First-principles data

Ag2CuSn in P4/mmm, Mn substituting for Cu, 1 in 8 by LDA -> density of electronic states g(E) within roughly 0.4 eV on either side of the Fermi level 0.332 states/eV per atom, spin polarisation near the Fermi level -7.74 %, total magnetic moment per cell 4.037 μ_B, maximum local spin moment 3.738 μ_B
AgZnPO4 in No. 82 by SevenNet-0 (machine-learned potential) -> c44 20.72 GPa, polycrystalline Poisson's ratio ν (Hill average) 0.382, longitudinal sound speed in the polycrystalline material 4.631 km/s, transverse wave speed cT in a polycrystalline solid 2.025 km/s, elastic-constant Debye temperature TD 277.1 K
Mg3Ag2Al7 in R-3m, Sn substituting for Al (7-fold site), 1 in 28 by r2SCAN -> ⟨d⟩ from the doped site to its 7 NNs 2.839 Å
ordered Sn0.5Si1.5GeC in No. 42 by rev-vdW-DF2 -> density of electronic states g(E) within roughly 0.4 eV on either side of the Fermi level 0.246 states/eV per atom
BaCoTaO5 in C2/c, (010) surface, 9.5 Å film by r2SCAN -> maximum local spin moment 3.056 μ_B
(11-20)-oriented ordered Ca2AgIn0.5Ga0.5 surface in No. 166, 10.4 Å slab by PBEsol -> work function φ 3.15 eV
ordered InAs0.5Sb0.5 in No. 26 by N12 -> E_f -0.08 eV atom⁻¹
B11 TiAu in No. 129, As substitutional on Au, 1 out of 16 by r2SCAN -> substitution energy E_sub 0.01 eV
Y5Rh2Au in No. 69, neutral vacancy on the Rh sublattice, periodic cell with 32 atoms by r2SCAN -> mean radial shift ⟨Δr⟩ of the defect's first neighbours (negative if inward) 0.029 Å, maximum change in position of a host atom 0.096 Å
Cd2SnO4 in No. 12, neutral vacancy on the Cd sublattice, 28-atom host supercell, chemical potentials taken from the elemental phases by HSE06 (remark: doubtful: it includes the strain energy of another functional's geometry) -> defect formation energy 5.64 eV
Ge3Si7C2 in P3m1, Sb substituting for Ge (next to 1 Ge and 3 Si), 1 in 12 by r²SCAN+SOC (remark: doubtful: it includes the strain energy of another functional's geometry) -> substitution energy E_sub 1.22 eV
CaNbRh2 in No. 123 by LDA -> density of electronic states g(E) within roughly 0.2 eV on either side of the Fermi level 0.853 states/eV per atom, ⟨vF⟩ 2.601 10⁵ m/s